CaNaPS4 [No. 11]; DFT-HSE06; theoretical minimum direct energy gap 3.66 eV; theoretical band gap in the presence of spin-orbit coupling 3.53 eV
TaNb(PO4)3 [R3c]; DFT-r2SCAN; theoretical minimum direct energy gap 0.36 eV; theoretical band gap in the presence of spin-orbit coupling 0.31 eV
Co3NiNa3O8 [No. 166]; DFT-HSE06; theoretical minimum direct energy gap 2.64 eV; theoretical band gap in the presence of spin-orbit coupling 2.62 eV
InHg2AgTe4 [No. 121]; GW (G0W0 from HSE06); theoretical minimum direct energy gap 0.59 eV; QP weight at the VBM 0.74; quasiparticle weight at the conduction band minimum 0.76